DFT results

Pca2₁ ZrO2, +1% biaxially strained (101) film, homogeneous polarization reversal, O ions traversing the metal planes, Pbcm path by r²SCAN+rVV10 → volume per cation site (at the transition state) 33.78 Å³, calculated band gap (at the transition state) 4.49 eV
Ni(CO)4* → Ni(CO)3* + CO* over NiAl(110) terminated by Al and Ni, H precoverage 10.7 nm⁻², slab area 0.94 × 10⁻¹⁴ cm² per cell by rev-vdW-DF2 (remark: this method missed its lab check on clean surfaces' barriers; the layer rearranges into a higher form than its reference, and a lower one may exist; the saddle has no imaginary mode on a rigid slab) → activation barrier from the adsorbed reactant 0.55 eV
wurtzite gallium nitride in #186, Cd-vacancy pair (Cd_Ga–V_Ga), net spin moment: 2 μB for charge 0, 3 μB for charge -1, metastable defect configuration for charge 0 by HSE06 hybrid DFT (remark: the same atoms are lower as another defect; may be a broken-symmetry spin state; the spin is unsure; such values missed their lab check) → emission width at 0 K (hole capture at charge -1) 0.38 eV
hydroxylated anatase TiO2(001) surface (4.7 terminal OH/nm²), C atom (in C8H20N2Ti; bonded to 3 H and C; one of 4 alike) of the adsorbed product of the step O-H* + O-Ti(NEt2)3* → (O)2Ti(NEt2)2* + HNEt2 (earlier: Ti(NEt2)4 binds at O-H and loses NEt2 as HNEt2), θ = 0.78 nm⁻² by PBEsol ΔSCF on r²SCAN+rVV10 geometries (remark: its lab check passed, but had no case like this; the real surface's full reconstruction is left out; the product may have lower forms) → core-level C 1s binding energy (from the vacuum level of the adsorbate-free surface, calibrated to one measured line) 290.20 eV